F-43m CdS(110) on I-42d CuAlTe2(110), fit 4 by HSE (remark: this method missed its lab check) -> VBO (CdS relative to CuAlTe2) -1.42 eV, CBO (CdS relative to CuAlTe2) -1.42 eV
tetragonal BaNb4O6(001) on a cubic Rh(100) substrate by r2SCAN+rVV10 -> W_sep 2.23 J m⁻², shortest film–substrate distance 2.26 Å, work function of BaNb4O6 minus that of Rh -1.87 eV